Computed values

At the LAK level, PdNiAgIn$_2$ [P3m1] shows a volume per atom of 19.7 Å³/atom.

According to r²SCAN, TiNbWAl [Cmm2] has a volume per atom of 16.5 Å³/atom.

According to r²SCAN, ScInAlN$_3$ [P3m1] ((0001) biaxial strain, ε = -1%) has a volume per atom of 10.6 Å³/atom.

According to LDA, NbW$_3$ [Immm] has a volume per atom of 15.7 Å³/atom.

According to PBEsol, Sc$_2$Te$_2$S [C2/c] has a volume per atom of 25.1 Å³/atom.

At the PBEsol level, TaCu$_3$ [Fm$\bar{3}$m] shows a volume per atom of 12.9 Å³/atom.

At the BEEF-vdW level, PdCu$_2$Sn$_4$ [R$\bar{3}$m] shows a volume per atom of 21.8 Å³/atom.

According to PET-OMat-S (machine-learned potential), Fe$_3$Al$_2$Ge [P$\bar{3}$m1] has a volume per atom of 11.8 Å³/atom.

According to r²SCAN+SOC, Mg$_4$Cu$_3$Ga [P4/mmm] has a volume per atom of 15.9 Å³/atom.

According to r²SCAN, Sc$_2$AlN$_3$ [P2/m] has a volume per atom of 10.5 Å³/atom.

According to r²SCAN+SOC, Ta4V3 [P6/mmm] has a volume per atom of 16.1 Å³/atom.

According to LDA, Ag2CdSiSe4 [I-42m] (+1% uniaxial strain along [001]) has a volume per atom of 24.1 Å³/atom.

At the WC level, NaLiSrBr4 [Cm] (pressurized to 4 GPa) shows a volume per atom of 25.2 Å³/atom.

At the r²SCAN level, SrLaRu [Cmcm] shows a volume per atom of 32.2 Å³/atom.

According to HISS, NbAg$_2$Cu [P4/mmm] has a volume per atom of 17.3 Å³/atom.

According to LDA, HfNbCSn [P6$_3$mc] has a volume per atom of 15.8 Å³/atom.